Crystal & System & Functional & Remark & Result \\
\hline
freestanding ZrO$_{2}$ membrane with (001) faces and 6 cation layers, derived from the polar oIII polymorph (Pca2_1) & polar c axis, 1×2 cell, 2 OH⁻ on the P+ face and 2 H⁺ on the P− face, 1 Mg_Zr + 1 V_O per 53 Å² cell, Mg in the outermost cation layer of the P+ face & r2SCAN+rVV10 & not checked against measurements; the doped film is only metastable; includes a lasting rearrangement of the host; sensitive to the arrangement of H & change in vacuum-level offset upon doping (positive-polarization face minus negative-polarization face) -0.23 eV \\
free-standing HfO$_{2}$ slab (parent phase: tetragonal P42/nmc, orientation: (101), cation layers: 6) & indexed on a 3.6 × 3.6 × 5.2 Å cell, with 2 H2O taken up on each face, doped with 1 Ti for Hf per 45 Å² cell, dopants in the outermost cation layer at the face with the lower vacuum level before doping & r2SCAN+rVV10 & not checked against measurements; includes the doped film's leaving its phase; sensitive to the arrangement of H & change with doping in E$_{vac}$(high) − E$_{vac}$(low), with high and low denoting the faces as ranked before doping 1.66 eV \\
a free-standing (-111) film of 6 cation layers cut from monoclinic (P21/c) Hf0.5Zr0.5O2 & Hf and Zr in alternate planes, with 2 H2O taken up on each face, doped with 2 Gd for Hf and 1 O vacancy per 44 Å² cell, dopants in the outermost cation layer at the face with the higher vacuum level before doping & LDA on r2SCAN+rVV10 geometries & not checked against measurements; sensitive to the arrangement of H & change with doping in E$_{vac}$(high) − E$_{vac}$(low), with high and low denoting the faces as ranked before doping -1.47 eV \\
freestanding ZrO$_{2}$ membrane with (001) faces and 6 cation layers, derived from the polar oIII polymorph (Pca2_1) & polar axis c, 1 by 2 cell, positive face plus 2 OH⁻, negative face plus 2 H⁺, Sn for Zr (1) per 53 Å² cell, middle-layer dopants & PBEsol on r2SCAN+rVV10 geometries & not checked against measurements; sensitive to the arrangement of H; its sign can depend on which middle layer the dopants took & change in vacuum-level offset upon doping (positive-polarization face minus negative-polarization face) 0.12 eV \\
a free-standing (001) film of 6 cation layers cut from polar orthorhombic (Pca21) ZrO2 & polar axis c, 1×2 cell, with 2 × (OH⁻ added on the positive face and H⁺ added on the negative face), doped with 1 Ta for Zr and 1 N for O per 53 Å² cell, dopants in the outermost cation layer at the polarization's negative face & LDA on r2SCAN+rVV10 geometries & not checked against measurements; sensitive to the arrangement of H & change in vacuum-level offset upon doping (positive-polarization face minus negative-polarization face) -1.12 eV \\
isolated slab with 6 metal-atom layers built from bulk P21/c Hf$_{0.5}$Zr$_{0.5}$O$_{2}$ in the (-111) orientation & Hf and Zr in alternate planes, with 2 H2O taken up on each face, doped with 1 Ti for Hf per 44 Å² cell, dopants in the second cation layer at the face with the higher vacuum level before doping & PBEsol on r2SCAN+rVV10 geometries & not checked against measurements; sensitive to the arrangement of H & change with doping in E$_{vac}$(high) − E$_{vac}$(low), with high and low denoting the faces as ranked before doping 0.17 eV \\
freestanding ZrO$_{2}$ membrane with (111) faces and 6 cation layers, derived from the polar oIII polymorph (Pca2_1) & P along c, 1 × (+OH⁻ positive face, +H⁺ negative face), 2 Gd-for-Zr substitution and 1 V_O per 46 Å² surface cell, dopants in the inner middle layers & r2SCAN+rVV10 & not checked against measurements; the doped film is only metastable; sensitive to the arrangement of H; its sign can depend on which middle layer the dopants took & change in vacuum-level offset upon doping (positive-polarization face minus negative-polarization face) 0.55 eV \\
freestanding ZrO$_{2}$ membrane with (001) faces and 6 cation layers, derived from the polar oIII polymorph (Pca2_1) & polar axis: c, cell: 1x2 (53 Å²), adsorbates per cell: 2 each of OH⁻ (positive face) and H⁺ (negative face), dopants per cell: 1 Ca on Zr sites (middle layers), O vacancies per cell: 1 & LDA on r2SCAN+rVV10 geometries & not checked against measurements; includes a rearrangement of a face; sensitive to the arrangement of H; its sign can depend on which middle layer the dopants took & change in vacuum-level offset upon doping (positive-polarization face minus negative-polarization face) -1.23 eV \\